Computed values

With r²SCAN, we obtain for Pb-substituted polar orthorhombic Hf0.5Zr0.5O2 with Pb on 6.25% of cation sites and 3.12% of the O sites vacant to compensate it (all stresses relaxed to zero, one SQS model Hf15Zr15Pb2O62, homogeneous (not domain-wall) switching with polar and spacer layers swapped) (remark: the same calculation in r2SCAN+rVV10 missed its lab check; real films switch at far lower fields) an intrinsic Ec from the steepest slope of the path (forward) of 10.5 MV/cm and a backward-switching intrinsic Ec, from the steepest gradient of the energy–polarization path of 3.7 MV/cm.